{"compound": "Ru", "space_group": "No. 194", "system": "uniaxial tension along [0001] superimposed on a constant hydrostatic tensile stress of 2 GPa, other stress components relaxed, stress and strain relative to the hydrostatic state", "method": "DFT-r2SCAN", "remark": "past the first instability in r2SCAN", "interatomic distance for the most elongated Ru–Ru neighbor pair under 7.5% tensile strain [Å]": 2.765, "interatomic distance for the most elongated Ru–Ru neighbor pair under 10% tensile strain [Å]": 2.806, "interatomic distance for the most elongated Ru–Ru neighbor pair under 12.5% tensile strain [Å]": 2.849, "interatomic distance for the most elongated Ru–Ru neighbor pair under 15% tensile strain [Å]": 2.891, "interatomic distance for the most elongated Ru–Ru neighbor pair under 17.5% tensile strain [Å]": 2.933, "interatomic distance for the most elongated Ru–Ru neighbor pair under 20% tensile strain [Å]": 2.975}
{"compound": "RuAl", "space_group": "Pm-3m", "system": "in compression along [100], other stresses relaxed", "method": "DFT-r2SCAN", "remark": "the structure may change to another form before the highest stress; past the first instability in r2SCAN", "length of the most stretched Ru–Ru bond at 19.5% compressive strain [Å]": 3.254, "length of the most stretched Ru–Ru bond at 20% compressive strain [Å]": 3.273, "length of the most stretched Ru–Ru bond at 22% compressive strain [Å]": 3.337, "length of the most stretched Ru–Ru bond at 24% compressive strain [Å]": 3.394, "length of the most stretched Ru–Ru bond at 26% compressive strain [Å]": 3.448, "length of the most stretched Ru–Ru bond at 28% compressive strain [Å]": 3.493}